First-principles data

Within r2SCAN, Hf3AlC(011) surface [Cmcm, orthorhombic] is found to have a workfunction of 3.7 eV.

Within r2SCAN, VFe2Be(311) surface [Fm-3m, cubic] is found to have a workfunction of 4.1 eV.

Within r2SCAN, Ti2Cr2C3(10-17) surface [R-3m, rhombohedral] (spin polarisation off) is found to have a workfunction of 4.3 eV.

Ta4Ga2C(130) surface [Pbam, orthorhombic] was studied in r2SCAN, where its workfunction equals 4.3 eV.

The (210) surface of PrPdSn [Pnma] was studied in r2SCAN, where its workfunction equals 3.4 eV.

RbPt5Ge2(001) surface [Immm, orthorhombic] was studied in r2SCAN, where its workfunction equals 2.9 eV.

ZrNbAl6(113) surface [P4/mmm, tetragonal] was studied in r2SCAN+rVV10, where its workfunction equals 4.0 eV.

Within r2SCAN, B19 MoRh(001) surface is found to have a workfunction of 4.8 eV.